We ran ωB97X-V on the transition state of the gas-phase ligand exchange WHF5 + BH3 → WH2F4 + BH2F (singlet path, step 2 of 2) and found that its W–F separation for the bond that undergoes scission in the reaction is 2.56 Å, its MBO(W–F) for the bond broken during the reaction is 0.13, its B–H separation for the bond that undergoes scission in the reaction is 1.81 Å, its MBO(B–H) for the bond broken during the reaction is 0.14, its separation of the tungsten and hydrogen atoms between which the reaction forms a bond is 1.72 Å and its Mayer bond order of the W–H bond formed in the reaction is 0.80. When the gas-phase abstraction reaction of WOF₄ with SiCl₃ to give WOF₃ and SiCl₃F is calculated with ωB97X-D3(BJ), the length of the first reactant's tungsten–fluorine bond undergoing reaction is 1.85 Å, the Mayer bond order of the first reactant's reacting tungsten–fluorine bond is 1.02 and the atomic charge of W in the first reactant from Hirshfeld population analysis is 1.01 e. When the product complex of the gas-phase ligand exchange WH2(O)F2 + AlH3 → WH3(O)F + AlH2F (singlet) is calculated with ωB97X-V, the W–F separation for the bond that undergoes scission in the reaction is 3.89 Å, the MBO(W–F) for the bond broken during the reaction is 0.00, the Al–H separation for the bond that undergoes scission in the reaction is 3.66 Å, the MBO(Al–H) for the bond broken during the reaction is 0.00, the separation of the tungsten and hydrogen atoms between which the reaction forms a bond is 1.69 Å and the Mayer bond order of the W–H bond formed in the reaction is 0.93.